Crystal	Symmetry	Functional	Result
La5Co2Au2	P-1	r2SCAN meta-GGA	Co spin moment magnitude (with SOC) 1.35 μB
CaAsP	#5	r2SCAN meta-GGA	hole effective mass at 8 degrees from the direction perpendicular to the bc plane 0.30 m₀; hole effective mass at 8 degrees from the crystallographic c direction 0.45 m₀; m*_h,b 1.9 m₀
SrCu2Sn2	C2/m	r2SCAN meta-GGA	mean net atomic charge of Sr from Bader analysis 1.39 e; mean net atomic charge of Cu from Bader analysis -0.41 e; mean net atomic charge of Sn from Bader analysis -0.29 e
InGe6Se8	#148	r2SCAN+rVV10	principal EFG component V_zz at the In site 2.48 ×10²¹ V/m²; In-site field-gradient asymmetry parameter 0.00; absolute value of the nuclear quadrupole coupling constant of indium 46.4 MHz; highest In NQR frequency 7.73 MHz; principal EFG component V_zz at the Ge site -5.85 ×10²¹ V/m²; Ge-site field-gradient asymmetry parameter 0.45
C14H13N3O7	#2	r2SCAN+rVV10 shifted to the HSE06 gap	direct absorption edge (α = 1 μm⁻¹) 3.02 eV; calculated optical absorption onset relative to E_g 0.03 eV; direct absorption edge (α = 10 μm⁻¹) 3.03 eV; absorption coefficient at 589 nm from direct transitions 0.00 per μm; ideal PCE at 0.5 μm absorber thickness (direct transitions only) 4.3 %
Sr2AlH7	#15	r2SCAN shifted to the HSE06 gap	n_∞ 1.95; electronic contribution to the dielectric constant 3.78; n at 589 nm 2.01; optical birefringence (λ → ∞) 0.039; birefringence (λ = 589 nm) 0.046; Abbe's number 21
MgHf3Co8	#156	r2SCAN meta-GGA	Mg magnetic moment -0.07 μB
CaLaAgFeO6	#1	r2SCAN+U	elastic tensor component C11 185 GPa; elastic tensor component C12 91.7 GPa; elastic tensor component C13 103 GPa; elastic tensor component C22 170 GPa; elastic tensor component C23 111 GPa; elastic tensor component C33 227 GPa